Computed values

| crystal | space group | method | bulk modulus B0 [GPa] |
|---|---|---|---|
| Nb6WPd | I4/mmm | MACE-MPA-0 (machine-learned potential) | 210 |
| Nb3V3CoRh | R3, No. 146 | HSE06 | 226 |
| Zr2TiGaC | Cmcm | SevenNet-l3i5 (machine-learned potential) | 116 |
| NbW3 | Immm | PBEsol | 287 |
| La2Pd4As3Te | P-4m2, No. 115 | HSE06 | 107 |
| Al2PBi | I-42d | PBEsol | 62 |
| Ca4Ag3Bi | R-3m, No. 166 | r2SCAN | 36 |
| Ca2MoO5 | C2, No. 5 | PET-OMAD-S (machine-learned potential) | 79 |